Computed values

At the r2SCAN meta-GGA level, the (100) surface of MnGeO4 in Pmmm (remark: may be polar) shows a surface energy per unit area of 1.26 J m-2.
According to r2SCAN meta-GGA, tetragonal LaAsO4(100) in I41/amd has a surface energy per unit area of 0.59 J m-2.